compound & space group & case & method & ΔHf [eV atom⁻¹] \\
\hline
cesium arsenide Cs3As7 & No. 11 & NSP calculation & r2SCAN+rVV10 & -0.5 \\